DFT results

## AuIn3Sb2Te2 (P-4m2)
r2SCAN+rVV10 results
E_f: -0.2 eV atom⁻¹

## AgGaP2S6 (P-31c)
r2SCAN+rVV10 results
calculated direct gap E_g^dir: 1.47 eV

## quadruple perovskite CaCu3Fe4O12 (Im-3)
r2SCANh results
maximum on-site magnetic moment: 3.39 μ_B
net magnetization: 0.80 T
ferromagnetic stabilization energy relative to the lowest competing magnetic order: 23 meV per magnetic atom

## K3VO4 (I-42m)
DFT (r2SCAN) results
magnetic moment: 0.0 μ_B/atom

## Sr2Cd3I10 (P-3m1)
HSE06+D3 results
E_f: -1.1 eV atom⁻¹

## Tl2Cu2HfSe4 (C222)
r2SCAN+rVV10 results
magnetic moment: 0.0 μ_B/atom

## Rb3(OH)3·2H2O (Pm)
hybrid DFT (HSE06) results
calculated VBM–CBM gap: 5.5 eV

## Hg2RhTaO6 (R32)
DFT (r2SCAN) results
ρ_calc: 10.79 g/cm3
ΔE vs. competing phases: 108 meV atom⁻¹
cohesive energy: 4.54 eV atom⁻¹

## Tl2HgGeSe4 (I-42m)
r2SCAN+rVV10 results
ρ_calc: 7.66 g/cm3
ΔE vs. competing phases: -14 meV atom⁻¹
cohesive energy: 2.94 eV atom⁻¹
experiment: density 7.716 g/cm³ (tetragonal, calculated from X-ray cell)

## LiZn2AlS4 (I-42m)
DFT (r2SCAN) results
magnetic moment: 0.0 μ_B/atom

## K2NiPdF6 (Pmn2_1)
r2SCAN+U results
magnetic moment: 0.0 μ_B/atom

## Rb3Fe2Br2Cl7 (C2/m), transition: Néel
r2SCAN+U+rVV10 fit to orders, mean field results
Néel temperature in the mean-field approximation from a fit to the energies of magnetic configurations: 338 K

## YNiAl2 (Cmcm)
DFT-PBE results
atomic volume: 18 A^3/atom

## KCu2O4 (Fmmm)
DFT (r2SCAN) results
magnetic moment: 0.1 μ_B/atom

## Li2GeO3 (P2_1/c)
DFT (r2SCAN) results
E_f: -2.1 eV atom⁻¹

## CsYCdTe3 (Cmcm)
r2SCAN+rVV10 results
E_f: -1.3 eV atom⁻¹